Calculated properties

Formula  Space group  Case  Functional  Remark  Result
NaNCO  R3m, no. 160  -  GGA-PBEsol  -  hole mass (harmonic mean over directions) 2.442 m_e
Al3AgTi  P3m1, no. 156  -  SevenNet-l3i5 (machine-learned potential)  -  volume 18.2 Å³/atom
Al12NbTi3  Im-3m, no. 229  -  OFR2  -  calculated band gap 0.00 eV
CdK2Ge  Cmcm, no. 63  constrained to the K2CdSn lattice  MVS  -  calculated smallest direct gap 0.847 eV
InSb2Al2P5  C2221, no. 20  -  GGA-PBEsol  -  volume 24.9 Å³/atom
YRu2Cd3  P6/mmm  at 15 GPa  r²SCAN  -  density of states within about 0.2 eV of the Fermi level 0.833 states/eV per atom
HfSi5N8  I-4, no. 82  biaxial ε∥ = +2%, (001) plane  GFN1-xTB (tight binding)  -  energy relative to the unstrained cell 6.318 meV/atom; mean in-plane stress, positive in tension 4.577 GPa
Pd2C  I4/mcm, no. 140  -  mBEEF  doubtful  formation energy 0.86 eV/atom
ScSi2  P6/mmm, no. 191  -  PET-OMat-S (machine-learned potential)  -  formation energy -0.37 eV/atom
Ni9FeZr2  P4/mmm, no. 123  -  HISS  -  magnetic moment 0.50 μB/atom
ScNa2SbTe4  P2/m, no. 10  -  rMS-RPBEl  -  electron effective mass 0.19 m_e
CaAgZnSi2  F222  I-4m2 order  r²SCAN+SOC  -  volume 18.4 Å³/atom